Computed values

LDA run on CrIr5 (Cmmm) finished: density of states N(E) averaged over approximately EF ± 0.2 eV = 0.846 states/eV per atom, spin polarisation near the Fermi level = 16.85 %, largest local magnetic moment (spin contribution) = 1.007 Bohr magnetons